compound; symmetry; system; method; result
monoclinic HgZnSeTe; Cc, No. 9; -; DFT (r2SCAN); "reciprocal of the direction-averaged inverse hole effective mass 0.103 mₑ; Hill shear modulus 19.76 GPa; E_VRH 52.40 GPa; νH 0.326; aggregate compressional wave velocity VP 3.347 km/s"
rhombohedral InAl₃P₂As₂; R3m, No. 160; at p = 4 GPa; DFT (r2SCAN); "lowest ω_opt(Γ) (< 0 if imaginary) 50.69 cm⁻¹; mean clamped-ion dielectric constant 8.141; direction-averaged n(0) 2.853; optical birefringence (extraordinary minus ordinary) 0.028"
monoclinic Sr₂Ca₄TeSe₅; C2, No. 5; +3.38% shear, axes [100] and [010]; SevenNet-l3i5+D3(BJ) (machine-learned potential); lowest ω_opt(Γ) (< 0 if imaginary) 75.34 cm⁻¹
orthorhombic ordered AlP₀.₇₅Sb₀.₂₅; Amm2, No. 38; under uniaxial strain of +2% in the [100] direction; DFT (r2SCAN); "E_strain 3.276 meV atom⁻¹; uniaxial stress (+ tensile, − compressive) 2.315 GPa"